Calculated properties

Calculations on LiSr2Al(CN2)4 (C2/c, monoclinic) with r2SCAN shifted to the HSE06 gap yield a refractive index n at 29° from [100] (λ = 589 nm) of 1.60, a refractive index at 589 nm at 59° to the c axis of 1.62 and a refractive index nb at 589 nm of 2.20.
With r2SCAN+U shifted to the HSE06 gap, we obtain for AcMnAsO6 (P312, trigonal) an ordinary refractive index at 589 nm of 2.14 and a refractive index at 589 nm for light polarized along c of 2.04.
With r2SCAN+rVV10 shifted to the HSE06 gap, we obtain for MgP4O6Cl10 (P-1, triclinic) a refractive index (589 nm, nearly ⊥ bc plane) of 1.64, a RI at 589 nm (vibration direction 9° from b) of 1.67 and a refractive index at 589 nm at 12° to the c axis of 1.67.
With r2SCAN shifted to the HSE06 gap, we obtain for MgGeWO6 (P-31c) an ordinary refractive index at 589 nm of 2.24 and a refractive index at 589 nm for light polarized along c of 2.06.
Calculations on Cs3Sc3TiS8 (R-3m) with r2SCAN+rVV10 shifted to the HSE06 gap yield an ordinary refractive index at 589 nm of 3.02 and a refractive index at 589 nm for light polarized along c of 2.46.
Calculations on Li2ZnSiTe4 (I-4) with r2SCAN+rVV10 shifted to the HSE06 gap yield an ordinary refractive index at 589 nm of 2.75 and a refractive index at 589 nm for light polarized along c of 2.81.
Calculations on C4O8N8Cl4 (P2_1/c, monoclinic) with r2SCAN+rVV10 shifted to the HSE06 gap yield a refractive index at 589 nm at 13° to the c axis of 1.90, a refractive index nb at 589 nm of 1.91 and a refractive index n at 36° from [100] (λ = 589 nm) of 2.09.
With r2SCAN shifted to the HSE06 gap, we obtain for Ba5B4TeO14 (P4/mnc, tetragonal) an ordinary refractive index at 589 nm of 1.78 and a refractive index at 589 nm for light polarized along c of 1.82.
With r2SCAN+rVV10 shifted to the HSE06 gap, we obtain for chalcopyrite CuInTe2 an ordinary refractive index at 589 nm of 4.08 and a refractive index at 589 nm for light polarized along c of 4.07. Measurements on it find a refractive index of 3.4 (chalcopyrite).
With r2SCAN+rVV10 shifted to the HSE06 gap, we obtain for C28H26N4S4 (P-1, triclinic) a refractive index n at 54° from [100] (λ = 589 nm) of 0.04, a RI at 589 nm (vibration direction 23° from b) of 1.54 and a refractive index at 589 nm at 32° to the c axis of 2.06.
With r2SCAN shifted to the HSE06 gap, we obtain for BaZn(TeO3)Cl2 (Pnma, orthorhombic) an index of refraction along a at a wavelength of 589 nm of 1.86, a refractive index nb at 589 nm of 1.85 and a refractive index at 589 nm for light polarized along c of 1.84.
With r2SCAN+rVV10 shifted to the HSE06 gap, we obtain for RbKGeSe3 (P-1, triclinic) a refractive index n at 12° from [100] (λ = 589 nm) of 2.15, a RI (λ = 589 nm, close to the ac-plane normal) of 2.24 and a refractive index at 589 nm at 31° to the c axis of 2.27.
With r2SCAN shifted to the HSE06 gap, we obtain for BaFeN3 (Cmcm) an index of refraction along a at a wavelength of 589 nm of 5.21, a refractive index nb at 589 nm of 3.35 and a refractive index at 589 nm for light polarized along c of 3.22.
Calculations on PbCuScSe2S (Cmcm) with r2SCAN shifted to the HSE06 gap + SOC yield an index of refraction along a at a wavelength of 589 nm of 4.13, a refractive index nb at 589 nm of 4.02 and a refractive index at 589 nm for light polarized along c of 4.18.
Calculations on Ba3Y2O6 (I4/mmm, tetragonal) with r2SCAN shifted to the HSE06 gap yield an ordinary refractive index at 589 nm of 1.93 and a refractive index at 589 nm for light polarized along c of 2.01.
With r2SCAN+rVV10 shifted to the HSE06 gap, we obtain for SrCI (C2/m, monoclinic) a refractive index n at 33° from [100] (λ = 589 nm) of 1.89, a refractive index at 589 nm at 34° to the c axis of 1.93 and a refractive index nb at 589 nm of 2.03.
With r2SCAN shifted to the HSE06 gap + SOC, we obtain for CsRbPb2As2 (P3m1) an ordinary refractive index at 589 nm of 3.79 and a refractive index at 589 nm for light polarized along c of 2.86.
With r2SCAN shifted to the HSE06 gap, we obtain for Sr4N2IF (R-3m) an ordinary refractive index at 589 nm of 2.29 and a refractive index at 589 nm for light polarized along c of 2.33.
Calculations on PdSiS3 (C2/m) with r2SCAN+rVV10 shifted to the HSE06 gap yield a refractive index n at 7° from [100] (λ = 589 nm) of 2.40, a refractive index at 589 nm nearly normal to the ab plane of 2.99 and a refractive index nb at 589 nm of 3.00.
With r2SCAN shifted to the HSE06 gap, we obtain for K2VO2F3 (Pnma, orthorhombic) an index of refraction along a at a wavelength of 589 nm of 1.66, a refractive index nb at 589 nm of 1.87 and a refractive index at 589 nm for light polarized along c of 1.60.
With r2SCAN+rVV10 shifted to the HSE06 gap, we obtain for Tl3Ce2YSe6 (C2/m, monoclinic) an index of refraction along a at a wavelength of 589 nm of 2.63, a refractive index nb at 589 nm of 2.63 and an index of refraction at 589 nm for light polarized perpendicular to the ab-plane of 2.65.
With r2SCAN+U+rVV10 shifted to the HSE06 gap, we obtain for KFeCl4 (Pnna, orthorhombic) an index of refraction along a at a wavelength of 589 nm of 1.81, a refractive index nb at 589 nm of 1.78 and a refractive index at 589 nm for light polarized along c of 1.78.
With r2SCAN shifted to the HSE06 gap, we obtain for K3In3OsO8 (R-3m, rhombohedral) an ordinary refractive index at 589 nm of 1.96 and a refractive index at 589 nm for light polarized along c of 1.83.
Calculations on Ca2TmPaO6 (R3, rhombohedral) with r2SCAN shifted to the HSE06 gap yield an ordinary refractive index at 589 nm of 1.92 and a refractive index at 589 nm for light polarized along c of 1.90.